Simulation summary

1. α-cristobalite SiO2(101) surface with 4.9 single silanol groups per nm², C atom (in C4H10AlO4; bonded to 2 O and 2 C) of the adsorbed product of the step O-AlMe(OiPr)* + O3 → O-AlMe(OCMe2-OOOH)* (earlier: AlMe2(OiPr) monomer binds at O-H and loses Me as CH4), at a coverage of 0.61/nm²: r2SCAN+rVV10 (remark: the product may have lower forms) minimum bond distance r_min(C–O) 1.40 Å, d_max(C–O) 1.44 Å, d(C–C) 1.52 Å, height along the surface normal, measured from the adsorbate-free slab's topmost heavy atom 2.2 Å